Simulation summary

MoSnTe4 (space group Cmc21), on the lattice of ZrSnTe4 by DFT-HSE06 => maximum local spin moment 1.455 μ_B